Calculations on monoclinic Ni₄Co₃ [C2/m, no. 12] with PET-OMat-S (machine-learned potential) yield a volume of 10.8 Å³/atom.